Computed values

DFT (PBE) run on LiBH4 (lithium borohydride) in I-4 finished: net moment = 0.00 μB per atom
r²SCAN+rVV10 run on Sr2Ni5Si3 in P21/m finished: volume = 16.9 Å³ per atom
hybrid DFT (HSE06) run on Li11Si6As5Te22 in C2 finished: theoretical band gap = 0.87 eV
DFT (PBEsol) run on ScHfCuZn in P4mm finished: net moment = 0.00 μB per atom